an extra Mo atom in amorphous TiB2, relaxed from the largest voids, mean over sites by r2SCAN (remark: this method missed its lab check; a learned potential made the glass; the glass settled further at some sites; single hops understate the barrier to diffusion) => migration barrier of the lowest-energy single hop, relative to its starting site 2.56 eV, solution energy at the transition state of the lowest-barrier hop (bulk Mo reference) 1.90 eV
Mo(110)-(2×1) with 0.5 ML of O in threefold hollow sites, C atom (bonded to H and 2 C, and to 2 Mo of the surface) of intact adsorbed (benzene)(1,3-cyclohexadiene)ruthenium, adsorbed at an areal density of 0.89/nm² by RPBE ΔSCF on r²SCAN+rVV10 geometries (remark: not checked against measurements; partly dissociated, with a bond stretched by over 18%; at best metastable, as a reacted form is lower) => core-level C 1s binding-energy shift (relative to C bonded to H, 2 C and Ru in gaseous Ru(C6H6)(chd), 1.42, 1.42 and 2.21 Å from its heavy neighbours, after adding the adsorbate-free surface's work function) -1.26 eV
monoclinic Hf$_{0.5}$Zr$_{0.5}$O$_2$, space group P21/c, doped with gadolinium (18.8% of cation sites) and containing 4.69% compensating oxygen vacancies, stress-free, Hf$_{13}$Zr$_{13}$Gd$_6$O$_{61}$ SQS supercell, one configuration by HSE06 on r²SCAN+rVV10 geometries (remark: not checked against measurements; the polar phase is strongly distorted; a more distorted form of the stress-free polar phase is lower; 4f levels left out) => highest occupied level relative to that of the polar Pca2_1 phase, aligned at the anions -0.06 eV, lowest unoccupied level relative to that of the polar Pca21 phase, aligned at the anions -0.09 eV
elementary step Ti(CH$_3$)* → Ti(CH$_2$)* + H* over the silicon-terminated (021) facet of C49-phase TiSi$_2$ (axis convention a < c < b) by RPBE//rev-vdW-DF2 (remark: the barrier may be too low, as DFT didn't follow the whole path) => activation energy (E$_a$) relative to the adsorbed reactant state 1.06 eV
stack of HfO2/SiO2 on Si0.75Ge0.25(001) strained to Si, interface 3, the second interface of SiO2 with HfO2 by TASK (remark: one small model of the interface; the alloy is an ordered stand-in; the same calculation in HSE06 missed its lab check) => height of the valence band edge of amorphous SiO$_2$ above that of amorphous HfO$_2$ -0.67 eV, conduction-band discontinuity ΔE$_c$, amorphous HfO$_2$ minus amorphous SiO$_2$ -2.51 eV
beta-silicon nitride, gold interstitial (Au$_{\mathrm{i}}$), charge-state-specific ground-state geometry by DD-r²SCAN (remark: not checked against measurements) => ε(+1/0) − E$_v$ 3.88 eV, dε(+1/0)/dP, referenced to the VBM 4 meV/GPa, linear pressure coefficient of E$_{CBM}$ − ε(+1/0) 10 meV/GPa
a-Al$_2$O$_3$ with 7.2 surface OH sites per nm², band of the rock of CH3 bonded to Si (mixed with the antisymmetric Si-C stretch of CH3 bonded to Si; the lower in wavenumber of 2 such; 2 modes per cell) at the reacting site after the step O-H* + SiMe3(NMe2) → O-SiMe3* + HNMe2, 1.1 nm² per periodic cell by r²SCAN+rVV10 (remark: such values missed their lab check in r2SCAN+rVV10; one small patch, and a learned potential made the glass; the product may have lower forms) => lowest harmonic normal-mode frequency within the band 748 cm⁻¹, upper end of the band's harmonic frequency range 760 cm⁻¹, harmonic vibrational frequency for an electric field normal to the surface 759 cm⁻¹, harmonic vibrational wavenumber for polarisation in the surface plane 753 cm⁻¹
formation of 2 carbon adatoms from surface-bound C2 on the nickel/silicon-terminated (111) facet of NiSi by rev-vdW-DF2 => carbon–carbon distance in the transition structure (bond being broken) 2.45 Å, transition-state imaginary-mode wavenumber with immobile slab atoms, sign dropped 64 cm⁻¹, net charge on the adsorbate at the saddle point (Bader partitioning) -3.46 e, change in forward activation energy on including zero-point energy -0.06 eV
α-quartz SiO2(0001) with 9.7 geminal silanols per nm², reaction O-H* + SiMe3(NMe2) → O-SiMe3* + HNMe2 (first ligand exchange), in-plane supercell area 1.44 nm² by r²SCAN+rVV10 => Bader charge of the reacting O atom at the transition state -1.63 e, Bader charge of the reacting H atom at the transition state 0.45 e, Bader charge of the reacting Si atom at the transition state 3.00 e, Bader charge of the reacting N atom at the transition state -1.25 e
adsorbed SiF$_4$ on the Mo–Si-terminated t-MoSi$_2$(110) surface (t = tetragonal) by detailed balance with unit sticking on rev-vdW-DF2 (remark: this method missed its lab check on binding energies) => common logarithm of the desorption rate coefficient k$_{des}$ in s⁻¹ at 200 °C 12.5, common logarithm of the desorption rate coefficient k$_{des}$ in s⁻¹ at 300 °C 12.8, common logarithm of the desorption rate coefficient k$_{des}$ in s⁻¹ at 400 °C 13.0
SiCl$_3$CH$_2$CHCH$_2$* → CH$_2$CHCH$_2$* + SiCl$_3$* on Si-terminated PtSi(011) (lattice parameters b < a < c) by harmonic transition-state theory on r²SCAN+rVV10//rev-vdW-DF2 (remark: the same calculation in rev-vdW-DF2 missed its lab check on barriers; a lower path, on which other bonds change too, may exist) => 200 °C forward rate constant, log10(k/s⁻¹) -4.1, 300 °C forward rate constant, log10(k/s⁻¹) -1.0, 400 °C forward rate constant, log10(k/s⁻¹) 1.1, common logarithm of the rate constant of the back reaction in s⁻¹ per site, at 300 °C and unit coverages -6.5, log10 of the reaction probability per gas-surface collision at 300 °C -2.3
clean silicon (001) surface with a 2×1 reconstruction, reaction H2O(g) → OH* + H* (dissociative adsorption; OH goes to the Si atom and H to the Ge atom) at neighbouring atoms of two dimers in one row (bare Si and bare Ge), in-plane supercell area 2.36 nm² by transition-state theory on RPBE//r²SCAN+rVV10 (remark: r2SCAN+rVV10 missed its lab check on barriers; the path was followed in a higher electronic state) => base-10 logarithm of the per-site rate (s⁻¹, per free site) of barrier crossing from the gas at 1 Torr and 400 °C 1.2, base-10 logarithm of the per-site rate (s⁻¹, per free site) of barrier crossing from the gas at 1 Torr and 600 °C 1.4, base-10 logarithm of the per-site rate (s⁻¹, per free site) of barrier crossing from the gas at 1 Torr and 800 °C 1.5, base-10 logarithm of the per-site rate (s⁻¹, per free site) of barrier crossing from the gas at 1 Torr and 1000 °C 1.7
protonolysis reaction ZnCl$_2$(g) + HCOOH(g) → Zn(HCOO)Cl(g) + HCl(g) by ωB97X-D3(BJ) => length of the reacting Zn–Cl bond in the first reactant 2.08 Å, Mayer bond order of the reacting Zn-Cl bond in the first reactant 1.10, q(Zn) (Hirshfeld, reactant 1) 0.56 e, second reactant's reacting H–O bond length 0.97 Å, Mayer bond order (MBO) of the reactive H–O bond in the second reactant 0.95
IGZO in P2/m, silicon–vacancy defect pair (Si$_{\mathrm{Ga}}$–Va$_{\mathrm{Zn}}$), ordered cations, ground-state configuration in each charge state by HSE06 (remark: not checked against measurements) => relaxation volume of the defect with charge -1, electron chemical potential at the VBM -3.2 Å³, V$_{rel}$ (q = -1, E$_F$ = CBM) -6.9 Å³, dΔE_f/dε for (001) in-plane biaxial strain (positive in tension), q = -1, ε$_F$ = 0 at the VBM 18 meV/%, formation energy change per unit tensile strain under [100] uniaxial stress, q = -1, E$_F$ at the valence band maximum -18 meV/%
AlN (wurtzite), Ca content 16.7% and Hf content 16.7% of cation sites, (0001) growth plane, 0% biaxial strain, disorder represented by a single quasi-random Al$_{32}$Ca$_8$Hf$_8$N$_{48}$ supercell by r²SCAN+rVV10 (remark: not checked against measurements) => lattice parameter a 3.298 Å, c-axis lattice constant 5.140 Å
gas-phase reaction HfCl4 + cyclo[NHSiH2NHSiH2] → Hf(NHSiH2NHSiH2Cl)Cl3, second reactant: a molecular model of a silazane ring of two Si; surface modeled: silicon nitride by transition-state theory with Eckart tunneling on r²SCAN-D4//ωB97X-D3(BJ) (remark: not checked against measurements; a structure keeps a stray imaginary mode; overstated, as the saddle lies below the reactants) => log10 rate constant (cm3 molecule-1 s-1, 100 °C, high-P limit) -12.6, log10 rate constant (cm3 molecule-1 s-1, 200 °C, high-P limit) -13.1, log10 rate constant (cm3 molecule-1 s-1, 300 °C, high-P limit) -13.4, log10 rate constant (cm3 molecule-1 s-1, 400 °C, high-P limit) -13.6
vacant O site in amorphous Ga–Zn oxide (Ga:Zn = 1:1), site-averaged value by HISS (remark: a learned potential made the glass; leaves out levels buried in the valence band, so may be too shallow) => occupied KS defect level relative to the CBM, charge state 0 -2.79 eV
the reaction cyclo[CH(CH2CH3)CH2CH2CH2CH2]* → cyclo[C(CH2CH3)CH2CH2CH2CH2]* + H* on Ir(111) by RPBE//rev-vdW-DF2 (remark: further bonds break past the saddle) => apparent activation energy relative to the gas-phase reactant 1.24 eV
clean Ge(001)-2×1, reaction Sb (second layer) + Ge (top layer) → Sb (top layer) + Ge (second layer) (direct exchange between the top two layers; the two bonded atoms swap places directly, with no adatom or vacancy to help), 2.56 nm² cell by HSE06-D3(BJ)//r²SCAN+rVV10 (remark: not checked against measurements; a bare dimer is flat rather than buckled in some state; its electronic state is in doubt; the reference surface relaxed to a lower form) => activation barrier 1.51 eV, activation energy of the reverse reaction 2.04 eV, max(E$_j$ − E$_i$) over all states i and later states j of the reaction path 1.51 eV
Na_Ti substitutional defect in amorphous TiN, sample mean, one value per site by RPBE on r²SCAN geometries (remark: not checked against measurements; a learned potential made the glass; some hops differ from the host atom's; sites were chosen for an easy hop of the host's atom) => defect-pair binding energy with a neighbouring V_Ti (positive: attractive, negative: repulsive) 0.11 eV, vacancy-hop activation energy relative to Ti self-diffusion (migration barrier difference minus binding energy) -0.89 eV
a-InZnO (In:Zn = 1:5), O atom (bonded to 1 In and 3 Zn; 2.87 Å from the defect) at interstitial H (charge -1; as a hydroxyl; nearest metals Zn at 2.4 Å, Zn at 2.4 Å, Zn at 2.6 Å, Zn at 2.8 Å and Zn at 2.9 Å) by LAK on r²SCAN geometries (remark: such values missed their lab check; a learned potential made the glass; it may ionize in a larger cell; metals trap two of the electrons, and in HSE06 such forms are almost never as stable as charge +1; includes a lasting rearrangement of the glass) => nuclear quadrupole coupling constant C_Q of ¹⁷O -2.32 MHz
Cu_Ga-H complex near the a-Al$_2$O$_3$/a-InGaZnO$_4$ interface, 1.9 Å from interface 1 on the amorphous InGaZnO$_4$ side by r2SCAN (remark: one site in one model; includes a wider rearrangement of the stack; its depth differs with its charge; not checked against measurements) => E$_B$, positive when bound, relative to interstitial H 4.7 Å deep in amorphous InGaZnO$_4$, E$_F$ = E$_{VBM}$ of amorphous InGaZnO$_4$ -0.90 eV
the gas-phase dissociation Te(NMe2) → Te + NMe2 by r²SCAN-D4//ωB97X-D3(BJ) (remark: not checked against measurements) => BDE at 0 K 1.79 eV
amorphous mixed oxide of indium, gallium and zinc in the atomic proportions 4:2:3, O atom (bonded to 2 In and 1 Zn; 3.26 Å from the defect) at an O vacancy (charge +2; the missing O was bonded to 1 In, 1 Ga and 1 Zn; nearest metals Zn at 2.1 Å, Ga at 2.4 Å, In at 2.5 Å, In at 3.0 Å and Zn at 3.0 Å) by HSE06 on r²SCAN geometries (remark: such values missed their lab check; a learned potential made the glass) => nuclear quadrupole coupling constant C_Q of ¹⁷O 5.98 MHz